DFT results

## O2* dissociation to 2 O* on C2H5/Ru(0001) at a coverage of 5.9 C2H5/nm², 1.02 nm² of surface per periodic cell
harmonic transition-state theory on r2SCAN+rVV10//rev-vdW-DF2 results
remark: the same calculation in rev-vdW-DF2 missed its lab check on clean surfaces' barriers; no saddle was found on the path
log10(k_rev/s⁻¹) at 300 °C, per site at unit coverages: -23.1

## loss of one CH3N(CH3)CH2CHN(CH3)CH3 ligand from Co(CH3N(CH3)CH2CHN(CH3)CH3)Cl2* to form CoCl2* and CH3N(CH3)CH2CHN(CH3)CH3* on silicon-terminated CoSi2(111)
harmonic transition-state theory on optB88-vdW//rev-vdW-DF2 results
remark: the same calculation in rev-vdW-DF2 missed its lab check on barriers; the barrier may be far too high, as the path may not begin at the reactant's lowest pose; no saddle was found on the path
log10(k_rev/s⁻¹) at 300 °C, per site at unit coverages: 5.3

## splitting of chemisorbed Al(CH3)2ClF into adsorbed Al(CH3)2Cl and a fluorine adatom on Al-terminated Al3Ti(110)
harmonic transition-state theory on r2SCAN+rVV10//rev-vdW-DF2 results
remark: the same calculation in rev-vdW-DF2 missed its lab check on barriers; an adsorbate has partly split
log10(k_rev/s⁻¹) at 300 °C, per site at unit coverages: 8.2

## decomposition TiBr4* → TiBr3* + Br* over Al-terminated γ-TiAl(110)
harmonic transition-state theory on r2SCAN+rVV10//rev-vdW-DF2 results
remark: the same calculation in rev-vdW-DF2 missed its lab check on barriers; the energy of spin polarization is rev-vdW-DF2's; the slab's lower magnetic state isn't used
log10(k_rev/s⁻¹) at 300 °C, per site at unit coverages: 11.2

## transfer of one hydrogen atom from adsorbed CH3CC to the Mo/N-terminated β-Mo2N(001) surface to leave adsorbed CH2CC
harmonic transition-state theory on optB88-vdW//rev-vdW-DF2 results
remark: the same calculation in rev-vdW-DF2 missed its lab check on barriers; the program warned about an electronic state
log10(k_rev/s⁻¹) at 300 °C, per site at unit coverages: 5.7

## the reaction Al(N(CH3)2)2* + CuI* → Al(N(CH3)2)2I* + Cu* on Al-terminated θ-CuAl2(001)
harmonic transition-state theory on optB88-vdW//rev-vdW-DF2 results
remark: the same calculation in rev-vdW-DF2 missed its lab check on barriers; the surface itself rearranges
log10(k_rev/s⁻¹) at 300 °C, per site at unit coverages: 7.4

## splitting of molecularly adsorbed I2 into 2 I adatoms on Al/Ni-terminated NiAl(110)
harmonic transition-state theory on r2SCAN+rVV10//rev-vdW-DF2 results
remark: the same calculation in rev-vdW-DF2 missed its lab check on barriers; no saddle, as the path falls straight to the products; a reactant or product has no intact minimum
log10(k_rev/s⁻¹) at 300 °C, per site at unit coverages: 4.7

## SiCl2I2_ads → SiClI2_ads + Cl_ads on silicon-terminated tetragonal MoSi2(112)
harmonic transition-state theory on rev-vdW-DF2 results
remark: this method missed its lab check on barriers; the path may rise further; the barrier may be far too high, as the path may not begin at the reactant's lowest pose; only an estimate, as no saddle converged
log10(k_rev/s⁻¹) at 300 °C, per site at unit coverages: -1.4
reactive sticking coefficient at 300 °C (log10): -0.1

## CH3OH* + F* → CH3O* + HF* on Mo(110) (10.7 F/nm² precoverage), 1.12 nm² of surface per periodic cell
harmonic transition-state theory on RPBE//rev-vdW-DF2 results
remark: an adsorbed state may be short-lived; the layer has a lower arrangement that the search missed
log10(k_rev/s⁻¹) at 300 °C, per site at unit coverages: 11.4

## reaction Ni(iPr-dad)2* → Ni(iPr-dad)* + iPr-dad* on Ni/Si-terminated NiSi(111), iPr-dad: 1,4-diisopropyl-1,4-diazabutadiene
harmonic transition-state theory on r2SCAN+rVV10//rev-vdW-DF2 results
remark: the same calculation in rev-vdW-DF2 missed its lab check on barriers; the surface itself rearranges; the path may rise further; only an estimate, as no saddle converged
log10(k_rev/s⁻¹) at 300 °C, per site at unit coverages: -32.7

## Co(PF3)* → Co* + PF3* step on aluminum/cobalt-terminated CoAl(110)
harmonic transition-state theory on rev-vdW-DF2 results
remark: this method missed its lab check on barriers; the program warned about an electronic state; the saddle has no imaginary mode on a rigid slab; an earlier saddle may be higher; the saddle is mainly another motion than the bond's breaking
log10(k_rev/s⁻¹) at 300 °C, per site at unit coverages: 6.5

## step in which adsorbed Rh(C2H5)F5 and adsorbed H react to give adsorbed RhF5 and adsorbed C2H6 on Al/Rh-terminated RhAl(110)
harmonic transition-state theory on r2SCAN+rVV10//rev-vdW-DF2 results
remark: the same calculation in rev-vdW-DF2 missed its lab check on barriers; the program warned about an electronic state; only an estimate, as no saddle converged; a reactant or product has no intact minimum
log10(k_rev/s⁻¹) at 300 °C, per site at unit coverages: -14.3

## step in which adsorbed W(C2H5)F5 and adsorbed H react to give adsorbed WF5 and adsorbed C2H6 on W(110)
harmonic transition-state theory on r2SCAN+rVV10//rev-vdW-DF2 results
remark: the same calculation in rev-vdW-DF2 missed its lab check on barriers; only an estimate, as no saddle converged; a reactant or product has no intact minimum
log10(k_rev/s⁻¹) at 300 °C, per site at unit coverages: 0.6

## adsorbed MoF5 + adsorbed Si → adsorbed MoF4 + adsorbed SiF on Si-terminated Mo3Si(110)
harmonic transition-state theory on RPBE//rev-vdW-DF2 results
remark: a bond is so stretched that an adsorbate may be little more than its pieces; the path may rise further; only an estimate, as no saddle converged
log10(k_rev/s⁻¹) at 300 °C, per site at unit coverages: -3.8

## the reaction Nb(CH3)Cl2* → Nb(CH3)Cl* + Cl* on Si-terminated NbSi2(10-12)
harmonic transition-state theory on r2SCAN+rVV10//rev-vdW-DF2 results
remark: the same calculation in rev-vdW-DF2 missed its lab check on barriers
log10(k_rev/s⁻¹) at 300 °C, per site at unit coverages: 6.9

## dissociation step *SiH2CH3 → *CH3 + *SiH2 on the (111) facet of Ir
harmonic transition-state theory on r2SCAN+rVV10//rev-vdW-DF2 results
remark: the same calculation in rev-vdW-DF2 missed its lab check on barriers; only an estimate, as no saddle converged; a reactant or product has no intact minimum
log10(k_rev/s⁻¹) at 300 °C, per site at unit coverages: 8.1

## reaction Co(CO)* → Co* + CO* on Co/Si-terminated CoSi(100) precovered with 13.7 Si per nm², 1.17 nm² of surface per periodic cell
harmonic transition-state theory on optB88-vdW//rev-vdW-DF2 results
remark: the same calculation in rev-vdW-DF2 missed its lab check on clean surfaces' barriers; an adsorbed state may be short-lived; the barrier may be too high, as the path starts above the reactants' lowest state; the saddle has no imaginary mode on a rigid slab
log10(k_rev/s⁻¹) at 300 °C, per site at unit coverages: 9.4

## decomposition of chemisorbed or physisorbed AlHI to surface-bound AlH and I on Al/Ir-terminated IrAl(110)
harmonic transition-state theory on optB88-vdW//rev-vdW-DF2 results
remark: the same calculation in rev-vdW-DF2 missed its lab check on barriers; the barrier may be far too high, as the path may not begin at the reactant's lowest pose; DFT didn't follow the whole path; the saddle is mainly another motion than the bond's breaking
log10(k_rev/s⁻¹) at 300 °C, per site at unit coverages: 7.7

## surface reaction SiCl(ads) + H(ads) → HCl(ads) + Si(ads) on Ni-terminated δ-Ni2Si(100) (lattice parameters b < a < c)
harmonic transition-state theory on r2SCAN+rVV10//rev-vdW-DF2 results
remark: the same calculation in rev-vdW-DF2 missed its lab check on barriers; the surface itself rearranges
log10(k_rev/s⁻¹) at 300 °C, per site at unit coverages: 9.1

## the reaction CH2NH2* → CH2* + NH2* on Si-terminated TaSi2(10-12)
harmonic transition-state theory on optB88-vdW//rev-vdW-DF2 results
remark: the same calculation in rev-vdW-DF2 missed its lab check on barriers; the surface itself rearranges
log10(k_rev/s⁻¹) at 300 °C, per site at unit coverages: -4.8

## reaction WOCl4* + SiI3* → WOCl3* + SiClI3* on the Si-terminated tetragonal WSi2(112) surface
harmonic transition-state theory on RPBE//rev-vdW-DF2 results
remark: the surface itself rearranges; an adsorbate has partly split; close to its periodic image, so may depend on the cell's size; the barrier may be far too high, as the path may not begin at the reactant's lowest pose; only an estimate, as no saddle converged; further bonds break past the saddle
log10(k_rev/s⁻¹) at 300 °C, per site at unit coverages: 7.1

## elementary step SiH2Cl2* + * → SiH2Cl* + Cl* on Rh(211)
harmonic transition-state theory on r2SCAN+rVV10//rev-vdW-DF2 results
remark: the same calculation in rev-vdW-DF2 missed its lab check on barriers; a bond is so stretched that an adsorbate may be little more than its pieces; it probably has a faster way to split; the saddle is mainly another motion than the bond's breaking; the slab's lower magnetic state isn't used; further bonds break past the saddle
log10(k_rev/s⁻¹) at 300 °C, per site at unit coverages: -9.6

## H loss from CHCHCHCHCHC* to give CHCHCCHCHC* and H* on Si-terminated C49-TiSi2(021) (a axis shortest, b axis longest)
harmonic transition-state theory on r2SCAN+rVV10//rev-vdW-DF2 results
remark: the same calculation in rev-vdW-DF2 missed its lab check on barriers; the surface itself rearranges; the barrier may be far too high, as the path may not begin at the reactant's lowest pose
log10(k_rev/s⁻¹) at 300 °C, per site at unit coverages: 1.0

## the reaction Cu(hfac)(cod)* + H* → Cu(cod)* + Hhfac* on Cu(111), Hhfac: hexafluoroacetylacetone (enol), cod: 1,5-cyclooctadiene, hfac: hexafluoroacetylacetonate
harmonic transition-state theory on optB88-vdW//rev-vdW-DF2 results
remark: the same calculation in rev-vdW-DF2 missed its lab check on barriers; a lower minimum than the products' lies just after the saddle; DFT didn't follow the whole path
log10(k_rev/s⁻¹) at 300 °C, per site at unit coverages: 10.0